Computed values

We ran vdW-DF2 on OsF6 (R-3, No. 148) and found that its near-Fermi-level density of states (DOS, window half-width ≈ 0.2 eV) is 0.875 states/eV per atom, its spin polarization ratio near the Fermi energy is 100 % and its maximum site-projected spin moment is 1.302 μ_B.

When LuCoGa5 (P4/mmm) (-0.8% uniaxial strain along [110]) is calculated with PBEsol, the near-Fermi-level density of states (DOS, window half-width ≈ 0.2 eV) is 0.270 states/eV per atom, the strain-induced change in total energy is 0.482 meV per atom and the uniaxial stress σ (positive in tension) is -1.099 GPa.

We ran HSE06 on Pb2Sn2MgS5 (R3m, No. 160) (under an applied pressure of 8 GPa) and found that its near-Fermi-level density of states (DOS, window half-width ≈ 0.2 eV) is 0.027 states/eV per atom.

We ran vdW-DF2 on ZrNi5As (P4/mmm, No. 123) and found that its near-Fermi-level density of states (DOS, window half-width ≈ 0.2 eV) is 0.506 states/eV per atom.

When Ti3Te (Pm-3n) (-1% uniaxial strain along [001]) is calculated with r²SCAN+SOC, the near-Fermi-level density of states (DOS, window half-width ≈ 0.2 eV) is 1.424 states/eV per atom, the strain-induced change in total energy is 0.954 meV per atom and the uniaxial stress σ (positive in tension) is -1.764 GPa.

We ran LDA on Cr4Al3 (I4/mmm, No. 139) (remark: doubtful) and found that its near-Fermi-level density of states (DOS, window half-width ≈ 0.2 eV) is 0.574 states/eV per atom, its spin polarization ratio near the Fermi energy is 5.57 % and its maximum site-projected spin moment is 1.000 μ_B.

We ran r2SCAN on Co5Ni (Cmmm, No. 65) (+1.6% uniaxial deformation along [100], cell otherwise fixed) and found that its near-Fermi-level density of states (DOS, window half-width ≈ 0.2 eV) is 0.841 states/eV per atom, its spin polarization ratio near the Fermi energy is -69.50 %, its maximum site-projected spin moment is 1.989 μ_B, its strain-induced change in total energy is 2.420 meV per atom and its uniaxial stress σ (positive in tension) is 4.425 GPa.

When γ-MoC ((0001) plane strained biaxially by +0.75%) is calculated with mBEEF, the near-Fermi-level density of states (DOS, window half-width ≈ 0.2 eV) is 0.202 states/eV per atom, the ⟨v_F⟩ is 5.870 10⁵ m/s, the strain-induced change in total energy is 2.700 meV per atom and the mean in-plane stress σ_∥ (positive = tensile) is 5.760 GPa.

When Rb2InAuH6 (I4/mmm, No. 139) is calculated with HSE06, the near-Fermi-level density of states (DOS, window half-width ≈ 0.2 eV) is 0.074 states/eV per atom.

We ran PBEsol on Pd5Ag2Te (I4mm, No. 107) (uniaxial strain ε = -2.4% along [001]) and found that its near-Fermi-level density of states (DOS, window half-width ≈ 0.2 eV) is 0.454 states/eV per atom, its strain-induced change in total energy is 2.547 meV per atom and its uniaxial stress σ (positive in tension) is -2.256 GPa.

When Nb2Co (P-3m1, No. 164) is calculated with r2SCAN, the near-Fermi-level density of states (DOS, window half-width ≈ 0.2 eV) is 0.760 states/eV per atom, the spin polarization ratio near the Fermi energy is 26.30 % and the maximum site-projected spin moment is 1.583 μ_B.

When TiNi4Au (F-43m) is calculated with WC, the near-Fermi-level density of states (DOS, window half-width ≈ 0.2 eV) is 0.661 states/eV per atom.